We ran r2SCAN on TaRu<sub>2</sub>Zn (space group No. 123) and found that its average interband ε₂ between 800 and 2500 nm is 15.
When RbBaUSe4 (space group I4mm) is calculated with r2SCAN+rVV10, the absolute value of the nuclear quadrupole coupling constant of barium is 28.1 MHz and the position of the highest-frequency peak in the barium NQR spectrum is 14.1 MHz.